Within r2SCAN + dilute-defect thermodynamics, a missing Si atom (v_Si) in trimolybdenum silicide in #223 (remark: not checked against measurements) is found to have an effective energy of formation of the defect at low temperature, stoichiometric crystal of 3.03 eV.
the amorphous phase of RuSi (quenched from the melt, no thermal motion) was studied in PBEsol + Kubo-Greenwood (remark: the same calculation in r2SCAN missed its lab check on glasses; the true value may be far higher, owing to localization; a learned potential made the glass), where its ρ0 equals 370 μΩ cm.
trisilylamine adsorbed on Si0.5Ge0.5(100)-(2×1), with one Cl on each dimer atom (coverage 0.82 per nm², intact) was studied in rev-vdW-DF2//r2SCAN+rVV10 (remark: not checked against measurements; one random arrangement of the alloy; at best metastable, as a reacted form is lower in r2SCAN+rVV10), where its adsorption energy, negative when adsorption is favourable equals -0.31 eV.
Within r2SCAN + T-matrix and Boltzmann transport, interstitial Cl (Cl_i) in carbon in #227 (q = +1, no scattering by free electrons or holes) (remark: this method missed its lab check on dopants that give free carriers) is found to have a phonon thermal conductivity at room temperature and a defect density of 1 × 10¹⁷ cm⁻³ of 2320 W m-1 K-1, a kL (300 K, defect conc. 1e18 cm⁻³) of 2140 W m-1 K-1, a lattice thermal conductivity (LTC) with 1 × 10^19 defects/cm^3 at room temperature of 1370 W m-1 K-1 and a 300 K lattice thermal conductivity at a defect density of 1E20 cm-3 of 458 W m-1 K-1.